Simulation summary

## orthorhombic CuGaCd intermetallic (space group #47), -0.75% biaxial strain in the (001) plane
PET-MAD-S 1.6 (machine-learned potential) results
energy relative to the unstrained cell: 1.151 meV/atom
mean in-plane stress, positive in tension: -1.358 GPa

## monoclinic Zn3MgS2Se2 (space group #8)
DFT-PBEsol results
mean distance from the Zn site to its 4 nearest neighbours: 2.391 Å

## rhombohedral LaGaAl2O6 (lanthanum gallium aluminum oxide) (space group #146)
AM05 results
theoretical smallest direct gap: 3.810 eV

## trigonal AlGa2P2As (space group #156)
WC results
hole mass (harmonic mean over directions): 0.202 m_e